HSE06 predicts that a Hf substitutional on Al neighboring an O monovacancy in theta-Al2O3 (charge 0, spin 1/2, on the Al site with 6 O at a mean 1.93 Å and the O site with 3 Al at a mean 1.79 Å, about Cs symmetry, nucleus: O with 3 Al at 1.78 to 1.87 Å, 3.95 Å from the atom with the most spin, mean of 2 alike) has a principal ¹⁷O hyperfine value (smallest in size) of 1.21 MHz, a principal ¹⁷O hyperfine value (middle in size) of -1.24 MHz, a principal ¹⁷O hyperfine value (largest in size) of 2.17 MHz and a core-polarization part of the isotropic ¹⁷O hyperfine coupling of 0.25 MHz.